Simulation summary

Formula & Symmetry & Case & Theory & Average volume per atom [Å^3/atom] \\
\hline
Ti₃Nb₃Al₂C₄ & P3̄m1, #164 & - & MACE-MPA-0 (machine-learned potential) & 13.1 \\
TaW₇ & P2/m, #10 & uniaxial strain ε = -0.75% along [001] & EAM (force field) & 16.0 \\